First-principles data

BaVBi2 (space group I4/mmm) by SevenNet-l3i5 (machine-learned potential) -> arithmetic mean of the Voigt and Reuss shear moduli 13.74 GPa, Hill-averaged Young's modulus 36.60 GPa, Poisson's ratio (Voigt–Reuss–Hill average) 0.332, polycrystalline longitudinal elastic wave velocity vl 2.684 km s⁻¹, polycrystalline transverse sound velocity 1.347 km s⁻¹, ΘD (elastic) 139.9 K
cubic Ca3PCl3, +2.4% [110]/[001] shear strain by PBE+D3 -> E_strained − E_unstrained 0.961 meV atom⁻¹, tangential stress 0.496 GPa
PtCoB2 (space group I-4m2), under biaxial strain of +1.5% in the (001) plane by RPBE -> average DOS within approximately ±0.2 eV of the Fermi level 0.278 states/eV per atom, E_strained − E_unstrained 3.500 meV atom⁻¹, mean in-plane stress (negative in compression) 4.242 GPa
TiNbGe4 (space group F222) by PET-MAD-S 1.6 (machine-learned potential) (remark: without LO-TO splitting) -> ω_max(Γ) 285 cm^-1
Ba4MgZr5O15 (space group Cmmm) by r²SCAN+rVV10 (remark: doubtful) -> directionally averaged hole effective mass (harmonic mean) 1.932 mₑ
CdBeSSe (space group Cm) by HSE06@PBE -> calculated minimum direct band gap 2.531 eV
Ta3Nb3CN5 (space group Cm), under biaxial strain of -1.6% in the (001) plane by MACE-MPA-0 (machine-learned potential) -> E_strained − E_unstrained 11.14 meV atom⁻¹, mean in-plane stress (negative in compression) -10.54 GPa
CsK3Se6 (space group Cm) by DFT-PBEsol -> ρ 3.878 g/cm^3, mean NN distance 2.785 Å, unit-cell parameter a 10.64 Å, lattice constant b 7.623 Å, lattice parameter c 7.645 Å, lattice parameter β (conventional cell) 91.63 degrees